Computed values

An Oᵢ-Hᵢ pair in β-Ga₂O₃ in C2/m (net spin 1 μB at charge +2 and 0 μB at charge +1) was studied in DFT-HSE06 (remark: the pair isn't bound at some charges; from an extrapolated curve; such values missed their lab check), where its Franck–Condon relaxation energy in charge state +2 after a vertical transition from charge state +1 equals 1.47 eV and its electron–phonon coupling strength (Huang–Rhys factor) in charge state +2, from the geometry of charge state +1 equals 44.
A Hᵢ-As_Si pair in 4H-SiC in P6₃mc (on the hexagonal site of Si, net spin 0 μB at charge +2 and 1 μB at charge +1, in a metastable form at charge +1) was studied in DFT-HSE06 (remark: one charge is never the lowest (negative U); the pair isn't bound at some charges; such values missed their lab check), where its Franck–Condon relaxation energy in charge state +2 after a vertical transition from charge state +1 equals 2.61 eV.
Within HISS, N on O's site in anatase TiO2 in I41/amd (net spin 1 μB at charge +2 and 0 μB at charge +1, in a metastable form at charge +1) (remark: one charge is never the lowest (negative U); it has rearranged away from the named sites; a lower electronic state was found; such values missed their lab check) is found to have a Franck–Condon relaxation energy in charge state +2 after a vertical transition from charge state +1 of 1.50 eV and a Franck–Condon relaxation energy in charge state +1 after a vertical transition from charge state +2 of 1.46 eV.
Within DFT-HSE06, a Hᵢ-V_O pair in HfZrO₄ in Pc (on the O site with 1 Hf + 2 Zr neighbours at a mean 2.11 Å, net spin 0 μB at charge +1 and 1 μB at charge 0) (remark: one charge is never the lowest (negative U); from an extrapolated curve; such values missed their lab check) is found to have a Franck–Condon relaxation energy in charge state 0 after a vertical transition from charge state +1 of 0.76 eV and an electron–phonon coupling strength (Huang–Rhys factor) in charge state 0, from the geometry of charge state +1 of 19.
A V_O-Ga_Al pair in sapphire (Al₂O₃) (net spin 0 μB at charge 0 and 1 μB at charge -1) was studied in DFT-r2SCAN (remark: such values missed their lab check), where its Franck–Condon relaxation energy in charge state 0 after a vertical transition from charge state -1 equals 1.58 eV, its electron–phonon coupling strength (Huang–Rhys factor) in charge state 0, from the geometry of charge state -1 equals 35, its 1D effective phonon energy ħΩ, charge 0, 0/-1 CCD equals 37 meV, its Franck–Condon relaxation energy in charge state -1 after a vertical transition from charge state 0 equals 1.41 eV, its electron–phonon coupling strength (Huang–Rhys factor) in charge state -1, from the geometry of charge state 0 equals 32 and its 1D effective phonon energy ħΩ, charge -1, 0/-1 CCD equals 36 meV.
Within DFT-r2SCAN, Te on O's site in bixbyite In2O3 in Ia-3 (net spin 1 μB at charge +1 and 0 μB at charge 0) (remark: one charge is never the lowest (negative U); such values missed their lab check) is found to have a Franck–Condon relaxation energy in charge state +1 after a vertical transition from charge state 0 of 0.85 eV, an electron–phonon coupling strength (Huang–Rhys factor) in charge state +1, from the geometry of charge state 0 of 52, a 1D effective phonon energy ħΩ, charge +1, +1/0 CCD of 13 meV and a 1D effective phonon energy ħΩ, charge 0, +1/0 CCD of 13 meV.
Within HISS, Be on Zr's site in monoclinic ZrO2 in P21/c (net spin 1 μB at charge -1 and 0 μB at charge -2) (remark: it has rearranged away from the named sites; one charge is never the lowest (negative U); such values missed their lab check) is found to have a Franck–Condon relaxation energy in charge state -1 after a vertical transition from charge state -2 of 1.37 eV, an electron–phonon coupling strength (Huang–Rhys factor) in charge state -1, from the geometry of charge state -2 of 32, a 1D effective phonon energy ħΩ, charge -1, -1/-2 CCD of 38 meV, a Franck–Condon relaxation energy in charge state -2 after a vertical transition from charge state -1 of 1.57 eV, an electron–phonon coupling strength (Huang–Rhys factor) in charge state -2, from the geometry of charge state -1 of 34 and a 1D effective phonon energy ħΩ, charge -2, -1/-2 CCD of 43 meV.
Within HISS, a V_O-F_O pair in alpha-quartz SiO₂ in P3₂21 (net spin 0 μB at charge +3 and 1 μB at charge +2, in a metastable form at charge +2) (remark: one charge is never the lowest (negative U); the pair isn't bound at some charges; an unsure charge correction; from an extrapolated curve; such values missed their lab check) is found to have a Franck–Condon relaxation energy in charge state +2 after a vertical transition from charge state +3 of 4.32 eV.
Within DFT-HSE06, Hf_Y in cubic Y₂O₃ (on the Y site with 6 O neighbours at a mean 2.28 Å, net spin 0 μB at charge +1 and 1 μB at charge 0, in a metastable form at charge +1) (remark: from an extrapolated curve; such values missed their lab check) is found to have a Franck–Condon relaxation energy in charge state 0 after a vertical transition from charge state +1 of 1.29 eV and an electron–phonon coupling strength (Huang–Rhys factor) in charge state 0, from the geometry of charge state +1 of 35.
Within DFT-r2SCAN, Ni_Ge in argutite (GeO₂) (net spin 1 μB at charge -1 and 2 μB at charge -2) (remark: such values missed their lab check) is found to have a Franck–Condon relaxation energy in charge state -1 after a vertical transition from charge state -2 of 0.89 eV, an electron–phonon coupling strength (Huang–Rhys factor) in charge state -1, from the geometry of charge state -2 of 12, a 1D effective phonon energy ħΩ, charge -1, -1/-2 CCD of 65 meV, a Franck–Condon relaxation energy in charge state -2 after a vertical transition from charge state -1 of 0.94 eV, an electron–phonon coupling strength (Huang–Rhys factor) in charge state -2, from the geometry of charge state -1 of 13 and a 1D effective phonon energy ħΩ, charge -2, -1/-2 CCD of 65 meV.
Within DFT-HSE06, Si on Hf's site next to Si on Hf's site in monoclinic HfO2 in P21/c (net spin 0 μB at charge -2 and 1 μB at charge -3, in a metastable form at charge -2) (remark: a lower electronic state was found; one charge is never the lowest (negative U); the pair isn't bound at some charges; from an extrapolated curve; such values missed their lab check) is found to have a Franck–Condon relaxation energy in charge state -3 after a vertical transition from charge state -2 of 1.90 eV.
Within DFT-r2SCAN, Pt_Ga in GaP (net spin 1 μB at charge 0 and 0 μB at charge -1) (remark: the spin is unsure; a lower electronic state was found; such values missed their lab check) is found to have a Franck–Condon relaxation energy in charge state 0 after a vertical transition from charge state -1 of 0.18 eV, an electron–phonon coupling strength (Huang–Rhys factor) in charge state 0, from the geometry of charge state -1 of 13, a 1D effective phonon energy ħΩ, charge 0, 0/-1 CCD of 13 meV, a Franck–Condon relaxation energy in charge state -1 after a vertical transition from charge state 0 of 0.16 eV, an electron–phonon coupling strength (Huang–Rhys factor) in charge state -1, from the geometry of charge state 0 of 12 and a 1D effective phonon energy ħΩ, charge -1, 0/-1 CCD of 12 meV.